crystal & system & theory & remark & result \\
\hline
pristine Co(0001) & surface Co atom (bonded to 9 Co, and to Si of the adsorbate; 0.1 Å above the adsorbate-free surface's top heavy atom; one of 2 alike) beside reacted SiHMe3 (split into C3H9Si (on Co) and H (on Co)), adsorbed at a surface density of 1.19 × 10¹⁴ per cm² & RPBE ΔSCF on r²SCAN+rVV10 geometries & its lab check passed, but had no case like this; other products may be lower; about the mean of a spin-split line & core-level Co 2p3/2 binding-energy shift (relative to the substrate's own line) -0.17 eV \\
platinum (111) surface, bare before adsorption, with 1.2 × 10¹⁴ Br atoms/cm² adsorbed & reaction Br(g) → Br(surface), in-plane supercell area: 0.80 nm2 & rev-vdW-DF2//r²SCAN+rVV10 & r2SCAN+rVV10 missed its lab check; r2SCAN+rVV10's magnetism here may be an artefact & mean reaction energy (from zero up to this coverage) -2.78 eV \\
bare α-Al2O3(1-102) & surface Al atom (bonded to 6 O; 1.7 Å below the surface's top heavy atom; one of 10 alike) & HSE06 ΔSCF on r²SCAN+rVV10 geometries & its calibration, in a metal, may not carry over & core-level Al 2p3/2 binding energy (from the vacuum level, calibrated to one measured line) 79.26 eV \\
amorphous InGaZnO_x (In/Ga/Zn molar ratio 2/1/2) & Zn atom (bonded to 4 O; 3.77 Å from the defect) at an O vacancy (charge 0; the missing O was bonded to 3 In and 1 Ga; nearest metals Ga at 1.6 Å, In at 1.9 Å, In at 2.4 Å, In at 2.4 Å and Ga at 3.5 Å) & LAK on r²SCAN geometries & such values missed their lab check; a learned potential made the glass & quadrupole coupling C_Q of ⁶⁷Zn 18.8 MHz \\
amorphous In-Ga-Zn oxide (In:Ga:Zn = 5:1:3) & 10 O atoms (those within 4 Å of the defect) at an O vacancy (charge 0; the missing O was bonded to 2 In and 2 Zn; nearest metals In at 1.4 Å, Zn at 1.8 Å, Zn at 2.6 Å, In at 2.6 Å and Zn at 3.1 Å) & r²SCAN & not checked against measurements; a learned potential made the glass & mean initial-state O 1s binding-energy shift (relative to the same atoms without the defect) 0.12 eV \\
bare Cu(111) surface & reaction [C4H9S]* + HfCl4 → Cl* + [C4H9S]HfCl3 at a full inhibitor layer of butanethiol (bound by BuSH → C4H9S* + ½ H2; 6.1 per nm²), 1.48 nm² periodic slab model & optB88-vdW//r²SCAN+rVV10 & not checked against measurements; from a constrained structure, not a true saddle & transition-state energy (relative to the separated reactants) 3.47 eV; activation barrier (from the adsorbed state) 3.91 eV \\
gas-phase reaction TaBr2 → TaBr + Br & - & a collision-limit estimate on CCSD(T)//PBE0-D3(BJ) & not checked against measurements; a ground state's spin is unsure; spin-orbit coupling is treated only roughly & log10 of an upper bound on the high-pressure rate constant in s⁻¹ (200 °C) -34.0; log10 of an upper bound on the high-pressure rate constant in s⁻¹ (300 °C) -25.2; log10 of an upper bound on the high-pressure rate constant in s⁻¹ (400 °C) -19.0 \\
InGaZnO$_4$ in the amorphous phase & In atom (neighbours O at 2.14, 2.14, 2.15, 2.17 and 2.25 Å; nearest metal In at 3.19 Å; 4.31 Å from the defect) at an O vacancy holding one H (charge 0; as H on metal; the missing O was bonded to 1 In, 1 Ga and 1 Zn; nearest metals Ga at 1.8 Å, In at 2.0 Å, Zn at 2.5 Å, Zn at 2.8 Å and Ga at 3.6 Å) & HSE06 on r²SCAN geometries & not checked against measurements; a learned potential made the glass; it may ionize in a larger cell; this method's Ga and In couplings were 30 to 70% too small in two measured radicals; the isotropic part lacks core polarization; this form is never the stable one in HSE06 & isotropic ¹¹⁵In hyperfine coupling 82.0 MHz; principal ¹¹⁵In hyperfine value (smallest in size) 81.0 MHz; principal ¹¹⁵In hyperfine value (middle in size) 81.0 MHz; principal ¹¹⁵In hyperfine value (largest in size) 85.0 MHz \\
gaseous Zr(CF3)Cl3 & name: trichloro(trifluoromethyl)zirconium & ωB97M-V without VV10//ωB97X-D3(BJ) & not checked against measurements & mean static electronic polarizability 14.6 Å³ \\
Mo/o-Hf$_{0.5}$Zr$_{0.5}$O$_2$/Mo stack in short circuit ((001)-oriented Pca2_1 film, (110)-oriented metal) & single-domain cation-ordered film of 6 cation layers, sharp interfaces, bcc Mo electrodes strained to the film lattice, P relative to cubic fluorite & r²SCAN+rVV10 & not checked against measurements; the film is so thin that its interfaces distort its middle & out-of-plane electric field in the film (negative if it opposes the polarization) -1.2 MV/cm \\
the gas-phase dissociative electron attachment e⁻ + LaCl2(OiPr) → LaCl2 + OiPr⁻ & - & PBE0-D3(BJ)//ωB97X-D3(BJ) & not checked against measurements & thermochemical threshold energy at 0 K 3.23 eV \\
amorphous SiO$_2$ with 4.1 OH per nm², carrying the product of O-H* + MoOCl$_4$ → O-MoOCl$_3$* + HCl & H2 adsorbed, 1.45 nm² periodic slab model & optB88-vdW//r²SCAN+rVV10 & not checked against measurements; one patch of a glass that a learned potential made; the slab has a lower form & molecular adsorption energy (negative if bound) -0.03 eV \\